First-principles data

crystal & system & theory & remark & quadrupole coupling C_Q of ²H [MHz] & field-gradient asymmetry η \\
\hline
a-InGaZnO4 (low density, 5.24 g/cc) & H atom (neighbours Ga at 1.58 Å (which has 3 O); nearest O at 2.70 and 2.77 Å; H at 2.23 Å) at an O vacancy holding two H (charge 0; as two H on metals; the missing O was bonded to 2 In and 1 Ga; nearest metals Ga at 1.8 Å, In at 2.3 Å, In at 2.4 Å, Ga at 3.2 Å and Ga at 3.4 Å) & r2SCAN & such values missed their lab check, which had only other elements; a learned potential made the glass & 0.077 & 0.05 \\